DFT results

crystal & theory & remark & reaction energy with each species adsorbed separately [eV] \\
\hline
the reaction AlF3* → AlF2* + F* on Mo(111) & optB88-vdW//rev-vdW-DF2 & this method puts whole depositions too far uphill & 0.59 \\
surface reaction CH3CHCHCH2_ads → CH2CHCHCH2_ads + H_ads on single-crystal Ru(10-11) & RPBE//rev-vdW-DF2 & not checked against measurements & -0.25 \\